First-principles data

Within DFT (PBE), ordered Ta$_{0.5}$Nb$_{0.5}$C [No. 123] is found to have a B$_0$ of 313 GPa.
Ta$_2$Mo$_4$CN$_5$ [No. 156] (-2% biaxial strain in the (0001) plane) was studied in MACE-MPA-0 (machine-learned potential), where its E$_{strained}$ − E$_{unstrained}$ equals 17.98 meV/atom and its average in-plane stress (tensile positive) equals -14.56 GPa.